Computed values

- CH2CHC adsorbed on Al-terminated Al3Ta(110): rev-vdW-DF2 (remark: this method missed its lab check) ΔE_form (ref. CH4(g) and H2(g)) 3.52 eV
- layered hexagonal Al0.83Sc0.17N alloyed with La (4.17% of the cation sublattice), flat layers imposed, stress-free, one quasi-random Al38Sc8La2N48 cell: DFT (PBEsol) (remark: not checked against measurements) a lattice parameter 3.418 angstrom, c lattice parameter 4.277 angstrom
- slab model of the orthorhombic Pca21 HfO2 (001) surface (free-standing, 6 cation layers), polar axis c, 1×2 cell, with 2 × (OH⁻ added on the positive face and H⁺ added on the negative face), doped with 2 Dy for Hf and 1 O vacancy per 52 Å² cell, dopants in the middle layers: one-shot HSE06 on r2SCAN+rVV10 orbitals and geometries (remark: not checked against measurements; the doped film is only metastable) solution energy (taking up bixbyite Dy2O3 and giving off monoclinic HfO2) -0.180 eV per Dy
- amorphous Ga2O3 (a-Ga2O3), Ga atom (bonded to 4 O; 3.37 Å from the defect) at interstitial H (charge -1; as H on metal; nearest metals Ga at 1.5 Å, Ga at 2.9 Å, Ga at 2.9 Å, Ga at 3.0 Å and Ga at 3.0 Å): HSE06 on r2SCAN geometries (remark: such values missed their lab check; a learned potential made the glass; usually not the lowest form at this charge; includes a lasting rearrangement of the glass) ⁷¹Ga quadrupole coupling constant (C_Q) -22.4 MHz
- hydroxylated anatase TiO2 (001) facet with 4.7 singly coordinated OH groups per nm², O atom (in C4H13N2OTi; bonded to H and Ti; accepting an H bond from O) of the adsorbed product of the step O-Ti(NMe2)3* + H2O → O-Ti(NMe2)2(OH)* + HNMe2 (earlier: Ti(NMe2)4 binds at O-H and loses NMe2 as HNMe2), coverage 0.78 per nm²: r2SCAN on r2SCAN+rVV10 geometries (remark: the real surface's full reconstruction is left out; the product may have lower forms) Bader atomic charge q(O) in the electronic ground state -1.22 e, Bader charge of O with the core hole (hole charge included) -0.82 e, ΔN_Bader of the adsorbate (core-hole state minus ground state, overestimates charge transfer) 0.18
- reaction H2* → 2 H* on Si-terminated CoSi2(111) precovered with 2.0 Co(Cp) per nm², 1.49 nm² cell: RPBE//rev-vdW-DF2 activation energy (E_a) relative to the adsorbed reactant state 1.11 eV, E_a,rev (from separately adsorbed products) 1.38 eV, TS energy vs. gas-phase reactant 1.13 eV
- YNi4B (space group P6/mmm), r2SCAN structure: r2SCAN meta-GGA Sharvin conductance per unit area through the (0001) plane 0.629 ×10¹⁵ S/m², Sharvin conductance per unit area through the (10-10) plane 0.332 ×10¹⁵ S/m², Sharvin conductance per unit area through the (11-20) plane 0.335 ×10¹⁵ S/m², Sharvin conductance per unit area through the (10-11) plane 0.479 ×10¹⁵ S/m²
- bare, unpassivated amorphous InGaZnO4, Cl atom (in ClH2Si; bonded to Si, and to Zn of the surface) of reacted SiH2Cl2 (split into ClH2Si (on O and Zn) and Cl (on Ga)), coverage 0.86 per nm²: PBEsol ΔSCF on r2SCAN+rVV10 geometries (remark: its lab check passed, but had no case like this; one small patch, and a learned potential made the glass; other products may be lower) Cl 2p3/2 BE (vs. E_vac of the adsorbate-free surface, one-point calibration to experiment) 206.01 eV
- hexagonal gallium mononitride, defect pair of gallium-site boron and a nitrogen monovacancy, charge +3: r2SCAN meta-GGA (remark: such values missed their lab check) initial-state N 1s BE shift vs. the perfect crystal (avg. of 3 atoms, 2.0 Å from defect center) 1.53 eV, initial-state ΔBE(N 1s) vs. defect-free crystal (single atom at r = 3.4 Å from defect center) 1.42 eV
- Cu50Zr50 (amorphous), without spin, neighbours within 0.45 Å of the summed covalent radii: r2SCAN meta-GGA (remark: a learned potential made the glass) average Cu-Cu bond length, d_Cu-Cu 2.60 angstrom, average Cu-Zr distance 2.89 angstrom, average Zr-Zr bond length, d_Zr-Zr 3.31 angstrom
- isolated neutral Ca–Cs atom pair, lowest electronic state found: scalar-relativistic r2SCAN gap from the lowest to the next electron configuration found with the atoms 2.2 Å apart 0.51 eV, gap from the lowest to the next electron configuration found with the atoms 2.4 Å apart 0.48 eV, gap from the lowest to the next electron configuration found with the atoms 2.6 Å apart 0.42 eV, gap from the lowest to the next electron configuration found with the atoms 2.8 Å apart 0.46 eV, gap from the lowest to the next electron configuration found with the atoms 3 Å apart 0.52 eV, gap from the lowest to the next electron configuration found with the atoms 3.25 Å apart 0.41 eV
- non-crystalline In-Zn oxide of metal composition In:Zn = 1:2, Zn atom (bonded to 4 O at 1.94 to 2.04 Å), defect-free, quenched sample 1: r2SCAN with semicore states (remark: such values missed their lab check; a learned potential made the glass) C_Q (e²qQ/h) of ⁶⁷Zn 30.6 MHz